Calculated properties

## orthorhombic BaPtBiAs (Cmcm)
r²SCAN+rVV10 results
density of states at the Fermi energy: 0.38 per eV per atom

## Fe3Ge (Pm-3m)
DFT-r2SCAN results
average Bader volume of Fe: 11.4 Å^3
average Bader volume of Ge: 15.1 Å^3

## rhombohedral Na$_{3}$LiPb$_{3}$O$_{8}$ (R$\bar{3}$m)
r²SCAN+SOC results
valence-band spin-splitting energy: 0.00 meV
spin-splitting coefficient α$_{VB}$: 0.00 eV Å
energy separation of the spin-split conduction bands: 0.00 meV
spin-splitting coefficient α$_{CB}$: 0.00 eV Å

## rhombohedral Y$_{8}$CN$_{3}$S$_{4}$ (R$\bar{3}$m)
DFT-r2SCAN results
plasma frequency: 4.37 eV
r.m.s. Fermi speed: 6.86 ×10⁵ m/s
ρ$_{0}$ × λ: 18.4 ×10⁻¹⁶ Ω m²
smallest intraband plasma frequency: 3.74 eV
largest principal value of ω$_{p}$: 4.66 eV
product of bulk resistivity and mean free path (ρ$_{0λ}$) along the optimal axis: 16.4 ×10⁻¹⁶ Ω m²